Simulation summary

* V3Cu2 in I4/mmm, at 4 GPa: r2SCAN+rVV10 average volume per atom 12.2 Å³ per atom
* Cs₂WO₂S₂ in #15: r2SCAN frequency of the lowest Γ-point optical mode (negative values denote imaginary frequencies) 23.94 cm^-1, one-third of the trace of the high-frequency dielectric tensor 3.087, orientationally averaged refractive index in the long-wavelength limit 1.757
* PbSi₃Ge₄ in #160, -1.5% biaxial strain in the (0001) plane: PET-MAD-S 1.6 (machine-learned potential) strain energy Es 4.609 meV per atom, mean in-plane normal stress in the tension-positive convention -2.102 GPa
* BaSrFe₄P₂As₂ in #38: PBEsol+DMFT maximum dynamically screened moment of a d shell in the paramagnetic state 0.297 μ_B, max. instantaneous d moment 1.757 μ_B, quasi-particle mass in units of the bare band mass 1.443
* Ta4GeSi7 in Pmm2: PBEsol bulk modulus K 189 GPa
* ZrMn2O6 in P-31m, at 5 GPa: r2SCAN0 (remark: not the ground state) largest local spin magnetic moment μ_spin 2.916 μ_B
* GaNbO₄ in #63: r2SCAN+D3(BJ) static εr 9.9
* BaSrAlGe in #38: HSE06 average volume per atom 33.6 Å³ per atom
* ScAl4Sb4P in I-4: GW (G0W0 from r2SCAN) computed energy band gap 2.09 eV
* WNi₆In in #123: HSE06 DOS within ~0.2 eV of EF 0.594 states/eV per atom
* PbGe in #44, on the lattice of SnGe: HSE06 DOS within ~0.2 eV of EF 0.070 states/eV per atom
* CsI₂ in #12, -2% biaxial strain in the (100) plane: PET-OMAD-S (machine-learned potential) strain energy Es 1.994 meV per atom, mean in-plane normal stress in the tension-positive convention -0.333 GPa